{"formula": "monoclinic Ge2BiSb3Te2Se6", "sg": "Cm", "xc": "PET-OMat-S (machine-learned potential)", "remark": "doubtful: the cell and its end members may not have kept one structure", "energy of mixing from Ge2BiSb3Te8 and Ge2BiSb3Se8 in the Cm structure [meV/atom]": 5.370}